Calculated properties

DFT-r2SCAN predicts that Sc3InN4 (Pmmm) has a θ_D^el of 740.1 K.